BAl3N3Sb (P3m1) / SevenNet-0 (machine-learned potential) (remark: doubtful: it includes the strain energy of another functional's geometry) / energy of formation: -0.6 eV/atom